Calculated properties

Compound  Theory  Remark  Work of separation into two free surfaces [J m-2]
the Σ29 (730)[001] symmetric tilt grain boundary in bcc Mo  DFT (r2SCAN)  not checked against measurements  4.50